Task: estimate the DFT-HSE06 result for C on O's site near the interface of amorphous SiO2 on amorphous InGaZnO4 (6.7 Å into the amorphous InGaZnO4 from interface 2) (remark: one site in one model; a metastable level; the glass itself may hold the carrier; includes a wider rearrangement of the stack; an unsure charge correction; this method missed its lab check).
Answer: ε(+5/+4) − E_VBM, a-InGaZnO4 0.46 eV

Q: What does DFT-r2SCAN give for O vacancy with added N near the amorphous Al2O3/amorphous InGaZnO4 interface (2.0 angstroms inside the Al2O3 (amorphous) from interface 2) (remark: one site in one model; a metastable level in HSE06; the glass itself may hold the carrier; the same calculation in HSE06 missed its lab check)?
A: The ε(+2/+1) − E_VBM, a-InGaZnO4 is 0.44 eV.